Formula	Space group	Theory	Result
orthorhombic LiBaSb	No. 62	r²SCAN	CBM effective mass 0.51 m_e
TbCo2B2	I4/mmm	derived from VASP (r2SCAN) and from harmonic phonons (PBEsol)	ρc_v (PBEsol, harmonic, 298 K) 2.73 MJ/(m³·K)
monoclinic CuZnS4	No. 14	r2SCAN, from the optical spectrum	conduction-electron plasma energy 3.11 eV
AgNbS2	R3m	r²SCAN	density 6.01 g/cm³; formation energy with respect to competing phases 48 meV/atom; atomisation energy per atom 4.70 eV per atom; density of states at the Fermi level 0.03 per eV per atom